formula  symmetry  case  method  result
A15 Ta3Au  Pm-3n  point defect Mn(Au), 1 of 8 replaced  BEEF-vdW  electronic density of states near the Fermi level (within about 0.4 eV) 1.033 states/eV per atom
cubic TbB6  Pm-3m  -  PBEsol+SOC  electronic density of states near the Fermi level (within about 0.4 eV) 0.807 states/eV per atom; largest local spin magnetic moment μ_spin 5.425 Bohr magnetons; largest magnitude of the atomic orbital moment μ_L 2.077 Bohr magnetons